DFT results

* Ti(N(CH3)2)2Cp adsorbed on N/Ti-terminated TiN(100): rev-vdW-DF2 shortest Ti–N bond length between adsorbate and surface 2.05 Å, shortest Ti-Ti bond length at the adsorbate/surface interface 2.89 Å, shortest N–Ti bond length between adsorbate and surface 2.20 Å, length of the longest Ti-N bond within the adsorbed species 2.16 Å, carbon–nitrogen bond length in the adsorbate 1.47 Å, length of the longest Ti-C bond within the adsorbed species 2.46 Å
* pristine Ru(0001), reaction RuO4 → RuO3* + O* at a full inhibitor layer of C6H6 (bound by C6H6 → C6H6*; 2.5 per nm²), 1.57 nm² cell, gas at 10 Pa: transition-state theory on r2SCAN+rVV10 (remark: not checked against measurements; an upper limit; includes a rearrangement of the surface; the inhibitors move aside, over an unknown barrier; with estimated vibrations) log10(r_net / s⁻¹) per site at 150 °C, competing reactions neglected 4.3, log10(r_net / s⁻¹) per site at 250 °C, competing reactions neglected 4.3, log10(r_net / s⁻¹) per site at 350 °C, competing reactions neglected 4.2
* Be interstitial in a-InGaZnO4, charge +2, mean over cells: r²SCAN (remark: a learned potential made the glass) Be Bader charge, transition-state configuration of migration 1.75 e, total magnetic moment at the transition state of migration 0 Bohr magnetons, minimum Be–neighbour separation at the saddle point of the migration path 1.52 Å, strain energy of the glass at the transition state of migration 4.32 eV
* stack of α-In2Se3-type Ga2Se3 (fourfold side down), α-In2Se3-type Ga2Se3 (fourfold side down) and α-In2Se3-type Ga2Se3 (fourfold side up) (bottom to top) in AbBcA BcCaB CbAaC stacking, sites lettered from the bottom, anions in capitals: r2SCAN+rVV10 (remark: not checked against measurements) cell parameter a (kept at the isolated-layer value) 3.776 Å, magnitude of the electrostatic potential step across a lone α-In2Se3-type Ga2Se3 layer on this lattice 1.285 V, interlayer binding energy per interface 16.60 meV/Å², potential step ΔV (upper minus lower vacuum) -1149.1 mV, P_2D (out of plane, positive upward) -10.174 pC/m
* TiO2 in its rutile form, (100) film strained 50% of the way to the lattice of SnO2, space group Pnn2, the ideal rutile cell's axes: GGA-PBEsol (remark: not checked against measurements; undoped rutile TiO2 comes out much too soft) avg. Ti polar shift ∥ a 0.000 Å, average polar shift of Ti in the b direction 0.000 Å, c component of the average Ti polar displacement 0.192 Å
* the gas-phase dissociative electron attachment e⁻ + CuCl(OH) → CuCl⁻ + OH: CCSD(T)//ωB97X-D3(BJ) (remark: not checked against measurements) 0 K thermochemical threshold energy 1.15 eV
* zinc-blende Ge0.5Si0.5, interstitial hydrogen (H_i): r2SCAN with HSE06 band edges highest stable charge state 1 e, lowest stable net charge -1 e
* OH-covered a-SiO2 with 4.1 OH nm⁻², reaction O-SiH2(NHtBu)* + H2O → O-SiH2(OH)* + tBuNH2 (co-reactant's ligand exchange; following O-H* + SiH2(NHtBu)2 → O-SiH2(NHtBu)* + tBuNH2; the grafted Si is bonded to one O of the surface), 1.45 nm² cell: transition-state theory on HSE06-D3(BJ)//r2SCAN+rVV10 (remark: r2SCAN+rVV10 missed its lab check on barriers; a higher saddle may lie on the way; one patch of a glass that a learned potential made) decadic logarithm of the rate per available site in 1/s, from the gas phase over the barrier, at 1 Torr and 100 °C 4.7, decadic logarithm of the rate per available site in 1/s, from the gas phase over the barrier, at 1 Torr and 200 °C 4.3, decadic logarithm of the rate per available site in 1/s, from the gas phase over the barrier, at 1 Torr and 300 °C 4.1, decadic logarithm of the rate per available site in 1/s, from the gas phase over the barrier, at 1 Torr and 400 °C 3.9, log10 of the surface reaction rate constant in s⁻¹, starting from the adsorbed state, at 100 °C 9.9, log10 of the surface reaction rate constant in s⁻¹, starting from the adsorbed state, at 200 °C 10.5